DFT results

CsCl-type CsH (Pm-3m), (110) surface, 15.8 Å film / r²SCAN+D3(BJ) / VBM depth below vacuum 3.03 eV
Ga3NAsSb (Cm), (010) surface, 3.8 Å film / DFT-r2SCAN / VBM depth below vacuum 5.50 eV
tetragonal Mg1 N2 Ta1(101) (I41/amd), slab thickness = 3.8 Å / DFT-r2SCAN / VBM depth below vacuum 3.18 eV
monoclinic Al4 As2 Ga1 P3(010) (Cm), slab thickness = 7.8 Å / DFT-HSE06 / VBM depth below vacuum 6.02 eV
monoclinic Ir1 O4 Rb4(010) (C2/m), slab thickness = 9.7 Å / DFT-HSE06 / VBM depth below vacuum 3.95 eV
monoclinic S1 Se2 Zn3(010) (Cc), slab thickness = 17.6 Å / DFT (LDA) / VBM depth below vacuum 5.96 eV
monoclinic Bi2 Ca1 O4(110) (C2/m), slab thickness = 13.3 Å / vdW-DF-C09 / VBM depth below vacuum 5.44 eV
orthorhombic Ba1 Pb4 Se5(010) (Immm), slab thickness = 12.4 Å / DFT-r2SCAN / VBM depth below vacuum 4.39 eV
ordered Hf0.75Zr0.25S2, 2D sheet / DFT-PBEsol / VBM depth below vacuum 6.33 eV
trigonal C2 Si1 Ti1(11-20) (P3m1), slab thickness = 6.5 Å / DFT-PBEsol / VBM depth below vacuum 4.33 eV
trigonal Cl1 I1 Pb1 (P3m1), 2D sheet, 1-layer / r²SCAN+rVV10 (remark: doubtful) / VBM depth below vacuum 6.99 eV
HfTi2SiC4 (P3m1), (11-20) surface, 6.7 Å film / HISS / VBM depth below vacuum 4.51 eV
InSiTe3, sheet / r²SCAN+rVV10 / VBM depth below vacuum 5.50 eV
tetragonal ordered Rb0.5Li0.5Cl(100) (P4/nmm), slab thickness = 7.1 Å / DFT-r2SCAN / VBM depth below vacuum 6.58 eV
monoclinic Cu1 Ga1 O1 S1(001) (P21/c), slab thickness = 5.9 Å / DFT-PBEsol / VBM depth below vacuum 5.90 eV
monoclinic Ba1 Bi1 Cu1 Te3(010) (P21/m), slab thickness = 4.4 Å / DFT-HSE06 / VBM depth below vacuum 4.82 eV